| compound | case | method | remark | result |
|---|---|---|---|---|
| the aqueous cleavage of the Si-O bond of Si(OH)3-OHf(OH)3 (a cluster model of a silicate of Hf) by F⁻ | 3 further explicit waters, etchant at 1 mol/L, associative path | LC-ωPBE-D3(BJ)/SMD//B3LYP-D4 | this method missed its lab check; the change with temperature is unreliable; the metal has fewer neighbors than in many solids, so may react far more easily than its film; the metal may hold too few waters; forms with a further bridge, which can be much lower, were left out | log10 k (Eyring, per bond, k in s⁻¹, 80 °C, 1 M etchant) 3.9 |
| oxidation of the Ge–Si bond in GeH3-SiH3 (a cluster model of SiGe) by aqueous H2O2 in the presence of NH3 | multi-step oxidation pathway, 3 extra explicit waters, 1 mol L⁻¹ pre-associated etchant | PBE0-D3(BJ)/SMD//B3LYP-D4 | this method missed its lab check; the change with temperature is unreliable; ωB97M-V's barriers for Ge and SiGe are far above those from measured etch rates | log10 of the per-bond transition state theory rate in s⁻¹ at 80 °C with 1 M preformed etchant complex 0.6 |
| aqueous oxidation of the Si-H bond of Si-H on the dimer of a nine-atom cage cut from Si(100) and capped with H (a cluster model of silicon) by H2O2 with HF | microsolvated by 3 additional waters, 1 M etchant with its components preassociated, oxidation in a single step | r2SCAN-D4/SMD//B3LYP-D4 | this method missed its lab check; the change with temperature is unreliable | log10 of the per-bond transition state theory rate in s⁻¹ at 80 °C with 1 M preformed etchant complex -3.0 |
| aqueous-phase oxidation of Ge(SiH3)(OH)2-SiH3 (a cluster representing SiGe) at the Ge-Si bond by the HO2⁻ ion | reactants plus 2 explicit H2O, etchant conc. 1 M, multistep oxidative route | PBE0-D3(BJ)/SMD//B3LYP-D4 | this method missed its lab check; the change with temperature is unreliable; ωB97M-V's barriers for Ge and SiGe are far above those from measured etch rates | log10 k (Eyring, per bond, k in s⁻¹, 80 °C, 1 M etchant) 6.3 |
| aqueous cleavage of the Si-O bond of SiH2(SiH3)-OH (a cluster model of silicon) by F⁻ | 3 additional explicit H₂O, etchant at 1 mol L⁻¹, associative reaction path | ωB97M-V/SMD//B3LYP-D4 | this method missed its lab check; the change with temperature is unreliable; rough, as its top isn't a saddle | log10 k (Eyring, per bond, k in s⁻¹, 80 °C, 1 M etchant) -1.6 |
| Ti–N bond cleavage in TiF3-NH2 (a cluster model of an oxidized titanium nitride surface) by H3PO4 in aqueous solution | pathway with the entering group first bound to the metal, at 1 M etchant with 3 more explicit waters | PBE0-D3(BJ)/SMD//B3LYP-D4 | this method missed its lab check; the change with temperature is unreliable; the metal has fewer neighbors than in many solids, so may react far more easily than its film; the metal may hold too few waters; ωB97M-V's barriers on metals are below measured ones | log10 k (Eyring, per bond, k in s⁻¹, 80 °C, 1 M etchant) 6.0; log10 k (Eyring, per bond, k in s⁻¹, 160 °C, 1 M etchant) 7.2 |
| aqueous cleavage of the Si-Si bond of SiH(OSiH3)(SiH3)-SiH3 (a cluster model of silicon's native oxide) by OH⁻ with N(CH3)4⁺ | with 3 extra water molecules treated explicitly, 1 mol L⁻¹ preassembled etchant, via an associative pathway | r2SCAN-D4/SMD//B3LYP-D4 | this method missed its lab check; the change with temperature is unreliable; rough, as its top isn't a saddle | log10 of the per-bond transition state theory rate in s⁻¹ at 80 °C with 1 M preformed etchant complex 7.8 |
| Si-O bond breaking by H2O in the water-solvated Si(OSiH3)(OH)2-OSiH3 cluster model of SiO2 | no extra explicit waters, [etchant] = 1 mol/L, by an associative mechanism | r2SCAN-D4/SMD//B3LYP-D4 | this method missed its lab check; the change with temperature is unreliable | log10 of the per-bond transition state theory rate in s⁻¹ at 80 °C in pure H2O -7.8; log10 of the per-bond transition state theory rate in s⁻¹ at 160 °C in pure H2O -5.0 |
| the aqueous cleavage of the Si-C bond of Si(OH)F2-CH3 (a cluster model of a low-k organosilicate) by NH2O⁻ | 3 further explicit waters, etchant at 1 mol/L, associative path | LC-ωPBE-D3(BJ)/SMD//B3LYP-D4 | this method missed its lab check; the change with temperature is unreliable | log10 k (Eyring, per bond, k in s⁻¹, 80 °C, 1 M etchant) -5.6 |
| breaking of the Si–O bond in the SiO2 model compound Si(OSiH3)(OH)2-OH by HF combined with HCl under aqueous conditions | with 3 extra water molecules treated explicitly, 1 mol L⁻¹ preassembled etchant, via an associative pathway | LC-ωPBE-D3(BJ)/SMD//B3LYP-D4 | this method missed its lab check; the change with temperature is unreliable | log10 of the per-bond transition state theory rate in s⁻¹ at 80 °C with 1 M preformed etchant complex 2.3 |
| the aqueous oxidation of the Si-Si bond of Si(OH)3-SiH2SiH3 (a cluster model of silicon) by peracetic acid | 3 further explicit waters, etchant at 1 mol/L, multistep oxidation | LC-ωPBE-D3(BJ)/SMD//B3LYP-D4 | this method missed its lab check; the change with temperature is unreliable | log10 k (Eyring, per bond, k in s⁻¹, 80 °C, 1 M etchant) -2.2 |
| the aqueous cleavage of the Si-As bond of SiF3-AsH2 (a cluster model of arsenic-doped silicon) by HF | 3 further explicit waters, etchant at 1 mol/L, associative path | LC-ωPBE-D3(BJ)/SMD//B3LYP-D4 | this method missed its lab check; the change with temperature is unreliable | log10 k (Eyring, per bond, k in s⁻¹, 80 °C, 1 M etchant) 5.0 |
| wet-etch step in which aqueous F⁻ with NH4⁺ cleaves the Si-Si bond of SiH(SiH3)(OH)-SiH3 (cluster model of Si) | with 3 extra water molecules treated explicitly, 1 mol L⁻¹ preassembled etchant, via an associative pathway | DLPNO-CCSD(T)/CBS//B3LYP-D4 plus ωB97M-V/SMD solvation | this method missed its lab check; the change with temperature is unreliable | log10 of the per-bond transition state theory rate in s⁻¹ at 80 °C with 1 M preformed etchant complex 1.0 |
| the aqueous cleavage of the Si-Si bond of Si(OH)F-Si on an edge of a ten-atom cage cut from silicon and capped with H, as on a (100) face (a cluster model of silicon) by HF with H3O⁺ | 3 further explicit waters, etchant at 1 mol/L, its parts already together, associative path | PBE0-D3(BJ)/SMD//B3LYP-D4 | this method missed its lab check; the change with temperature is unreliable | log10 of the per-bond transition state theory rate in s⁻¹ at 80 °C with 1 M preformed etchant complex -2.2 |
| the aqueous cleavage of the Si-O bond of Si(CH3)(OH)2-OSi(OH)3 (a cluster model of a low-k organosilicate) by HF2⁻ with NH4⁺ | 3 further explicit waters, etchant at 1 mol/L, its parts already together, associative path | r2SCAN-D4/SMD//B3LYP-D4 | this method missed its lab check; the change with temperature is unreliable | log10 of the per-bond transition state theory rate in s⁻¹ at 80 °C with 1 M preformed etchant complex 4.5 |
| the aqueous cleavage of the Si-O bond of Si(OSiH3)(OH)2-OH (a cluster model of SiO2) by OH⁻ | 3 further explicit waters, etchant at 1 mol/L, associative path | LC-ωPBE-D3(BJ)/SMD//B3LYP-D4 | this method missed its lab check; the change with temperature is unreliable | log10 k (Eyring, per bond, k in s⁻¹, 80 °C, 1 M etchant) 4.1 |
| Hf-O bond breaking by H2O2(aq), without O-O scission, in HfO2 modeled as a Hf(OH)F2-OHf(OH)3 cluster | pathway with the entering group first bound to the metal, at 1 M etchant with 3 more explicit waters | r2SCAN-D4/SMD//B3LYP-D4 | this method missed its lab check; the change with temperature is unreliable; the metal has fewer neighbors than in many solids, so may react far more easily than its film; the metal may hold too few waters; ωB97M-V's barriers on metals are below measured ones; forms with a further bridge, which can be much lower, were left out | log10 k (Eyring, per bond, k in s⁻¹, 80 °C, 1 M etchant) 3.6 |
| Si–N bond cleavage by aqueous H2F3⁻ in the silicon nitride cluster model Si(NHSiH3)F2-NHSiH3 | 3 additional explicit H₂O, etchant at 1 mol L⁻¹, associative reaction path | r2SCAN-D4/SMD//B3LYP-D4 | this method missed its lab check; the change with temperature is unreliable; rough, as its top isn't a saddle; ωB97M-V's Si-N barriers are far below those from measured etch rates | log10 k (Eyring, per bond, k in s⁻¹, 80 °C, 1 M etchant) 5.5 |
| HF-induced splitting of Si(OH)2F-OSiH3 (SiO2 model cluster) at its Si–O bond under aqueous conditions | 4 additional explicit H₂O, etchant at 1 mol L⁻¹, associative reaction path | PBE0-D3(BJ)/SMD//B3LYP-D4 | this method missed its lab check; the change with temperature is unreliable | log10 k (Eyring, per bond, k in s⁻¹, 80 °C, 1 M etchant) 5.1 |
| breaking of the Ge-O bond in a cluster model of SiGe, GeH(SiH3)2-OH, by HF with H3O⁺ participation in the aqueous phase | with 3 extra water molecules treated explicitly, 1 mol L⁻¹ preassembled etchant, via an associative pathway | ωB97M-V/C-PCM//B3LYP-D4 | this method missed its lab check; the change with temperature is unreliable; rough, as its top isn't a saddle | log10 of the per-bond transition state theory rate in s⁻¹ at 80 °C with 1 M preformed etchant complex 9.1 |
| H3PO4-assisted Si-Ge hydrolysis step in aqueous etching of SiGe (modeled by the SiH(OH)2-GeH3 cluster) | 3 additional explicit H₂O, etchant at 1 mol L⁻¹, associative reaction path | r2SCAN-D4/SMD//B3LYP-D4 | this method missed its lab check; the change with temperature is unreliable; ωB97M-V's barriers for Ge and SiGe are far above those from measured etch rates | log10 k (Eyring, per bond, k in s⁻¹, 80 °C, 1 M etchant) -0.2; log10 k (Eyring, per bond, k in s⁻¹, 160 °C, 1 M etchant) 0.3 |
| Si–N bond cleavage by aqueous OH⁻ in the silicon nitride cluster model Si(NH2)3-NH2 | 4 additional explicit H₂O, etchant at 1 mol L⁻¹, associative reaction path | ωB97M-V/C-PCM//B3LYP-D4 | this method missed its lab check; the change with temperature is unreliable; ωB97M-V's Si-N barriers are far below those from measured etch rates | log10 k (Eyring, per bond, k in s⁻¹, 80 °C, 1 M etchant) 0.9 |
| HF2⁻(aq) cleaving the Ge-Ge bond of Ge(OH)-Ge at a corner of a ten-atom germanium cluster capped with H modelling a (111) surface | 3 additional explicit H₂O, etchant at 1 mol L⁻¹, associative reaction path | PBE0-D3(BJ)/SMD//B3LYP-D4 | this method missed its lab check; the change with temperature is unreliable; ωB97M-V's barriers for Ge and SiGe are far above those from measured etch rates | log10 k (Eyring, per bond, k in s⁻¹, 80 °C, 1 M etchant) -8.6 |
| aqueous reaction of OH⁻ and N(CH3)4⁺ with Si(NH2)2(OH)-NH2 (a model cluster for Si3N4) that breaks the Si–N bond | with 3 extra water molecules treated explicitly, 1 mol L⁻¹ preassembled etchant, via an associative pathway | r2SCAN-D4/SMD//B3LYP-D4 | this method missed its lab check; the change with temperature is unreliable; ωB97M-V's Si-N barriers are far below those from measured etch rates | log10 of the per-bond transition state theory rate in s⁻¹ at 80 °C with 1 M preformed etchant complex 2.5 |
| HfF3-OSi(OH)3 + HF2⁻ reaction in water (Hf–O bond breaking, Hf silicate cluster model) | pathway with the entering group first bound to the metal, at 1 M etchant with 3 more explicit waters | ωB97M-V/SMD//B3LYP-D4 | this method missed its lab check; the metal has fewer neighbors than in many solids, so may react far more easily than its film; the metal may hold too few waters; ωB97M-V's barriers on metals are below measured ones; forms with a further bridge, which can be much lower, were left out | log10 k (Eyring, per bond, k in s⁻¹, 25 °C, 1 M etchant) 6.2 |
| aqueous-phase scission of the zinc–sulfur bond in Zn(OH)(H2O)2-SH (a molecular model for ZnS) by the OH⁻ ion | 3 more waters included explicitly, 1 mol dm⁻³ etchant, proceeds by hydrolysis | ωB97M-V/C-PCM//B3LYP-D4 | this method missed its lab check; the change with temperature is unreliable; the metal has fewer neighbors than in many solids, so may react far more easily than its film; the metal may hold too few waters; ωB97M-V's barriers on metals are below measured ones | log10 k (Eyring, per bond, k in s⁻¹, 80 °C, 1 M etchant) 3.1 |
| HF-induced splitting of SiH2(GeH3)-GeH3 (SiGe model cluster) at its Si–Ge bond under aqueous conditions | 6 additional explicit H₂O, etchant at 1 mol L⁻¹, associative reaction path | ωB97M-V/C-PCM//B3LYP-D4 | this method missed its lab check; the change with temperature is unreliable; rough, as its top isn't a saddle; ωB97M-V's barriers for Ge and SiGe are far above those from measured etch rates | log10 k (Eyring, per bond, k in s⁻¹, 80 °C, 1 M etchant) -3.8 |
| the aqueous cleavage of the Hf-O bond of Hf(OH)2F-OHf(OH)3 (a cluster model of HfO2) by H3PO4 | 3 further explicit waters, etchant at 1 mol/L, a path on which the metal first binds the new group | PBE0-D3(BJ)/SMD//B3LYP-D4 | this method missed its lab check; the change with temperature is unreliable; the metal has fewer neighbors than in many solids, so may react far more easily than its film; the metal may hold too few waters; ωB97M-V's barriers on metals are below measured ones; forms with a further bridge, which can be much lower, were left out | log10 k (Eyring, per bond, k in s⁻¹, 80 °C, 1 M etchant) 6.0; log10 k (Eyring, per bond, k in s⁻¹, 160 °C, 1 M etchant) 6.9 |
| attack of OH⁻ in water that breaks the Si-Si bond (SiH2-SiH2) of cyclic SiH2(SiH2)4 (an a-Si cluster model) | 3 additional explicit H₂O, etchant at 1 mol L⁻¹, associative reaction path | PBE0-D3(BJ)/SMD//B3LYP-D4 | this method missed its lab check; the change with temperature is unreliable | log10 k (Eyring, per bond, k in s⁻¹, 80 °C, 1 M etchant) 3.2 |
| H3O⁺-assisted Si–C bond cleavage by HF in the low-k organosilicate cluster model Si(OSiH3)(OH)2-CH3 in aqueous solution | with 3 extra water molecules treated explicitly, 1 mol L⁻¹ preassembled etchant, via an associative pathway | ωB97M-V/C-PCM//B3LYP-D4 | this method missed its lab check; the change with temperature is unreliable | log10 of the per-bond transition state theory rate in s⁻¹ at 80 °C with 1 M preformed etchant complex -12.0 |
| the aqueous cleavage of the Hf-O bond of Hf(OH)3-OHf(OH)3 (a cluster model of HfO2) by acid hydrolysis with H3O⁺ | 4 further explicit waters, etchant at 1 mol/L, hydrolysis | PBE0-D3(BJ)/SMD//B3LYP-D4 | this method missed its lab check; the change with temperature is unreliable; the metal has fewer neighbors than in many solids, so may react far more easily than its film; the metal may hold too few waters; ωB97M-V's barriers on metals are below measured ones; forms with a further bridge, which can be much lower, were left out | log10 k (Eyring, per bond, k in s⁻¹, 80 °C, 1 M etchant) 5.0; log10 k (Eyring, per bond, k in s⁻¹, 160 °C, 1 M etchant) 6.4 |
| the aqueous cleavage of the Si-Si bond of SiH2F-SiH3 (a cluster model of silicon) by acid hydrolysis with H3O⁺ | 3 further explicit waters, etchant at 1 mol/L, associative path | r2SCAN-D4/SMD//B3LYP-D4 | this method missed its lab check; the change with temperature is unreliable; probably too high, as the hydronium must stay beside the bond | log10 k (Eyring, per bond, k in s⁻¹, 80 °C, 1 M etchant) -10.1; log10 k (Eyring, per bond, k in s⁻¹, 160 °C, 1 M etchant) -7.7 |